r2SCAN predicts that near-interfacial V_O defect with one H atom added, a-Al$_{2}$O$_{3}$ on a-SiO$_{2}$ (distance from interface 1 into the amorphous SiO$_{2}$: 1.7 Å) (remark: one site in one model; the passivant doesn't stay bonded at the defect; not checked against measurements) has a binding energy relative to interstitial H 4.3 Å into amorphous SiO$_{2}$, bound positive, Fermi level at the amorphous Al$_{2}$O$_{3}$ valence band edge of -0.16 eV.